palladium phosphide Pd8P [I4/mmm] | r²SCAN | colour CIELAB (L*): 86 | colour CIELAB (a*): 0.00 | colour CIELAB (b*): 5 | colour CIELAB (C*): 5
bismuth thorium telluride BiTh4Te3 [P4/mmm] | r²SCAN+rVV10 | volume: 28.8 Å³ per atom
Eu-Ir-Ga compound EuIrGa2 [Cmcm] | r²SCAN | quadrupole coupling size (Ga): 31.3 MHz | highest NQR line (Ga): 15.7 MHz
Hf3Co6Al2 [Im-3m] | r²SCAN | magnetisation: 0.35 T | spin polarisation at Fermi level: -52 %
SrMnAsF [P4/nmm] | r²SCAN | energy above hull: 0.0 meV/atom | cohesive energy: 4.42 eV/atom | density: 5.06 g/cm³
thallium strontium bromide TlSrBr3 [P2_1/m] | r²SCAN+rVV10 | formation energy: -1.78 eV per atom
cesium lithium bismuth arsenide Cs2Li4BiAs [Pmm2] | r²SCAN+rVV10 shifted to the HSE06 gap | refractive index at 589 nm (along a): 2.91 | refractive index at 589 nm (along b): 3.13 | refractive index at 589 nm (along c): 3.26
rubidium nickel iridium chloride RbNiIrCl6 [P312] | r²SCAN+U+rVV10 | field gradient Vzz (Rb): -4.90 ×10²¹ V/m² | field gradient's asymmetry (Rb): 0.00 | quadrupole coupling size (Rb): 15.8 MHz | highest NQR line (Rb): 7.91 MHz | field gradient Vzz (Ni): 0.68 ×10²¹ V/m² | field gradient's asymmetry (Ni): 0.00